Calculated properties

* C8H14I2N2 (Cmce): r²SCAN+SOC r2SCAN gap with SOC 0.96 eV
* La2O3 (R-3c): r²SCAN+SOC r2SCAN gap with SOC 4.21 eV [experiment: La2O3 (P-3m1): band gap = 6.0 eV]
* K2Th(AsO4)2 (P21/c, No. 14): r²SCAN+SOC r2SCAN gap with SOC 4.98 eV
* Cs2GeS3 (C2/m, No. 12): r²SCAN+SOC r2SCAN gap with SOC 2.83 eV
* K2Pd(SO4)2 (P-1): r²SCAN+SOC r2SCAN gap with SOC 2.05 eV
* C13H10BrN3O2 (P-1, No. 2): r²SCAN+SOC r2SCAN gap with SOC 3.18 eV
* C6PF15 (R-3): r²SCAN+SOC r2SCAN gap with SOC 5.24 eV
* Sc3Ga5O12 (Ia-3d): r²SCAN+SOC r2SCAN gap with SOC 4.23 eV
* CuPO3 (R-3, No. 148): r²SCAN+SOC r2SCAN gap with SOC 2.23 eV
* RbC6HO4Cl2·2H2O (P21/c): r²SCAN+SOC r2SCAN gap with SOC 1.29 eV
* SnPo (R3m, No. 160): r²SCAN+SOC r2SCAN gap with SOC 0.00 eV
* PSeS3 (P21/c): r²SCAN+SOC r2SCAN gap with SOC 1.87 eV
* Ag2PHSe4 (P1, No. 1): r²SCAN+SOC r2SCAN gap with SOC 1.37 eV
* TlPbInCl6 (P312, No. 149): r²SCAN+SOC r2SCAN gap with SOC 3.25 eV
* InAlP2Se8 (P222, No. 16): r²SCAN+SOC r2SCAN gap with SOC 2.03 eV
* Ba5B4O10F2 (C2/c): r²SCAN+SOC r2SCAN gap with SOC 5.29 eV
* RbKPdCl4 (Pmmm, No. 47): r²SCAN+SOC r2SCAN gap with SOC 1.71 eV
* Na3PaF8 (I4/mmm, No. 139): r²SCAN+SOC r2SCAN gap with SOC 4.73 eV
* RbGaI2 (R-3m, No. 166): r²SCAN+SOC r2SCAN gap with SOC 2.95 eV
* CsNaTiO3 (Cmcm, No. 63): r²SCAN+SOC r2SCAN gap with SOC 3.94 eV
* C7H5O2Cl (P21): r²SCAN+SOC r2SCAN gap with SOC 2.65 eV
* Cs2InAlSe4 (C2, No. 5): r²SCAN+SOC r2SCAN gap with SOC 2.82 eV
* CaIn2S4 (Imma, No. 74): r²SCAN+SOC r2SCAN gap with SOC 0.88 eV [experiment: CaIn2S4 (Fd-3m): optical gap = 2.03 eV (powder, direct, hydrothermal microspheres, UV-Vis DRS Tauc plot)]
* RbLiPbSe2 (C2/m, No. 12): r²SCAN+SOC r2SCAN gap with SOC 1.61 eV
* Rb3La2AcSe6 (C2/m): r²SCAN+SOC r2SCAN gap with SOC 2.57 eV
* Sr3P6O6N8 (P-3, No. 147): r²SCAN+SOC r2SCAN gap with SOC 5.13 eV
* SnGeSe2 (Pmn21): r²SCAN+SOC r2SCAN gap with SOC 0.75 eV
* C21H44LiN3Si2 (P1, No. 1): r²SCAN+SOC r2SCAN gap with SOC 3.98 eV
* CaSnTe2 (P4/mmm, No. 123): r²SCAN+SOC r2SCAN gap with SOC 0.13 eV
* FrCu3SeS (P3m1, No. 156): r²SCAN+SOC r2SCAN gap with SOC 1.66 eV
* Na4CaCl6 (Cmcm, No. 63): r²SCAN+SOC r2SCAN gap with SOC 5.57 eV
* BaSr2(BO3)2 (C2/m, No. 12): r²SCAN+SOC r2SCAN gap with SOC 3.60 eV